Within PBE, ordered W₀.₅Mo₀.₅O₃ [No. 103] is found to have a unit-cell edge length a of 5.281 angstrom and a unit-cell edge length c of 8.138 angstrom.
A F-for-O substitution (next to 2 Si and 1 Ti) in titanium orthosilicate [No. 65] (12.5% F) was studied in PBE, where its unit-cell edge length a equals 6.213 angstrom, its unit cell dimension b equals 6.524 angstrom, its unit-cell edge length c equals 2.817 angstrom, its average distance from the dopant site to its 3 nearest neighbors equals 2.085 angstrom and its change in average atomic volume equals 2.153 %.
A Sb-for-Te substitution in ordered CdSe₀.₅Te₀.₅ [No. 160] (1 in 7) was studied in PBEsol, where its unit-cell edge length a equals 4.409 angstrom, its unit-cell edge length c equals 21.92 angstrom, its average distance from the dopant site to its 4 nearest neighbors equals 2.716 angstrom and its change in average atomic volume equals -0.356 %.
Within PBE, a Cu-for-Co substitution in CoPtO₂ delafossite (25% Cu) is found to have a unit-cell edge length a of 2.873 angstrom, a unit-cell edge length c of 18.01 angstrom, an average distance from the dopant site to its 6 nearest neighbors of 1.998 angstrom and a change in average atomic volume of 1.879 %.
Sb₂SSeI₂ [No. 31] was studied in PBE+D3(BJ), where its unit-cell edge length a equals 4.082 angstrom, its unit cell dimension b equals 8.548 angstrom and its unit-cell edge length c equals 10.26 angstrom.
An O-for-N substitution (site 2 of 2) in Sc₂YN₃ [No. 12] (1 in 15) was studied in PBEsol, where its unit-cell edge length a equals 5.654 angstrom, its unit cell dimension b equals 9.749 angstrom, its unit-cell edge length c equals 3.242 angstrom, its average distance from the dopant site to its 6 nearest neighbors equals 2.340 angstrom and its change in average atomic volume equals -0.458 %.
Ti₅CN₄ [No. 12] was studied in r²SCAN, where its unit-cell edge length a equals 9.992 angstrom, its unit cell dimension b equals 3.008 angstrom and its unit-cell edge length c equals 7.380 angstrom.
Within PBE, ZrTi3O8 [C2/m] is found to have a unit-cell edge length a of 9.386 angstrom, a unit cell dimension b of 6.103 angstrom, a unit-cell edge length c of 4.717 angstrom, a D_calc of 4.460 g/cm³, a mean nearest-neighbor separation of 1.977 angstrom and a conventional-cell β of 90.54 °.
CrAgSeTe [No. 160] was studied in PBEsol, where its unit-cell edge length a equals 4.308 angstrom, its unit-cell edge length c equals 19.57 angstrom, its D_calc equals 5.805 g/cm³, its mean nearest-neighbor separation equals 2.450 angstrom and its minimum interatomic distance equals 2.309 angstrom.
Within PBE, Ti₂PbCaO₆ [No. 99] is found to have a unit-cell edge length a of 3.802 angstrom and a unit-cell edge length c of 9.245 angstrom.
Within PBEsol, N substituting for O in YAgO2 [P63/mmc] (1 in 16) is found to have a unit-cell edge length a of 3.494 angstrom, a unit-cell edge length c of 12.24 angstrom, an average distance from the dopant site to its 4 nearest neighbors of 2.221 angstrom and a change in average atomic volume of 0.285 %.
Within PBEsol, Ta₃SbO₁₀ [No. 25] is found to have a unit-cell edge length a of 3.853 angstrom, a unit cell dimension b of 3.854 angstrom and a unit-cell edge length c of 13.03 angstrom.
Within PBE, MnCoPd2 [Pmmm] is found to have a unit-cell edge length a of 2.772 angstrom, a unit cell dimension b of 3.720 angstrom, a unit-cell edge length c of 5.481 angstrom, a D_calc of 9.599 g/cm³, a mean nearest-neighbor separation of 2.685 angstrom and a minimum interatomic distance of 2.677 angstrom.
NiPdSi₂ [No. 31] was studied in PBE, where its unit-cell edge length a equals 3.411 angstrom, its unit cell dimension b equals 5.430 angstrom, its unit-cell edge length c equals 5.922 angstrom, its D_calc equals 6.699 g/cm³, its mean nearest-neighbor separation equals 2.358 angstrom and its minimum interatomic distance equals 2.357 angstrom.
Pb substituting for Cu in Cu2ZnSnSe4 [I-42m] (1 in 8) was studied in PBEsol, where its unit-cell edge length a equals 5.757 angstrom, its unit-cell edge length c equals 11.51 angstrom, its average distance from the dopant site to its 4 nearest neighbors equals 2.857 angstrom and its change in average atomic volume equals 4.882 %.
A Fe-for-Co substitution (site 1 of 2) in NiCo₃Si₈ [No. 47] (1 in 6) was studied in PBE, where its unit-cell edge length a equals 3.789 angstrom, its unit cell dimension b equals 5.385 angstrom, its unit-cell edge length c equals 7.603 angstrom, its average distance from the dopant site to its 8 nearest neighbors equals 2.314 angstrom and its change in average atomic volume equals 0.216 %.
Within r²SCAN+D3(BJ), a Br-for-S substitution (site 1 of 4) in Mo₃S₄SeTe [No. 8] (1 in 20) is found to have a unit-cell edge length a of 13.14 angstrom, a unit cell dimension b of 3.258 angstrom, a unit-cell edge length c of 9.958 angstrom, an average distance from the dopant site to its 3 nearest neighbors of 2.591 angstrom and a change in average atomic volume of 1.097 %.
Within PBE, a Cu-for-Ni substitution in Ni₂CoSi₆ [No. 164] (25% Cu) is found to have a unit-cell edge length a of 3.847 angstrom, a unit-cell edge length c of 9.404 angstrom, an average distance from the dopant site to its 8 nearest neighbors of 2.411 angstrom and a change in average atomic volume of 2.120 %.
Within PBE+D3(BJ), Bi₂Sb₂SeTe₅ [No. 10] is found to have a unit-cell edge length a of 7.412 angstrom, a unit cell dimension b of 4.285 angstrom, a unit-cell edge length c of 10.32 angstrom, a D_calc of 7.178 g/cm³, a mean nearest-neighbor separation of 3.026 angstrom and a conventional-cell β of 103.4 °.
Within r²SCAN, Ag5HgSbO6 [P-31c] is found to have a unit-cell edge length a of 5.945 angstrom and a unit-cell edge length c of 12.35 angstrom.
face-centered cubic lead was studied in PBEsol, where its unit-cell edge length a equals 4.933 angstrom, its D_calc equals 11.46 g/cm³, its mean nearest-neighbor separation equals 3.488 angstrom and its minimum interatomic distance equals 3.488 angstrom. Experimentally, Pb (Fm-3m) has a = 4.95 Å (fcc (A1), 293 K, 99.99% purity, X-ray diffraction) and a density of 11.3 g/cm³ (cubic close-packed).
PtTe2 [P-3m1] was studied in PBE+D3(BJ), where its unit-cell edge length a equals 4.050 angstrom and its unit-cell edge length c equals 5.101 angstrom. In the lab, PtTe2 (P-3m1) shows a = 4.018, c = 5.212 Å (CdI2 type).
A Mg-for-Ti substitution in FeB-type titanium monosilicide (25% Mg) was studied in LDA, where its unit-cell edge length a equals 6.732 angstrom, its unit cell dimension b equals 3.568 angstrom, its unit-cell edge length c equals 4.969 angstrom, its average distance from the dopant site to its 7 nearest neighbors equals 2.679 angstrom and its change in average atomic volume equals 4.955 %.
Within LDA, InPd₃ [No. 221] is found to have a unit-cell edge length a of 3.938 angstrom, a D_calc of 11.81 g/cm³, a mean nearest-neighbor separation of 2.784 angstrom and a minimum interatomic distance of 2.784 angstrom.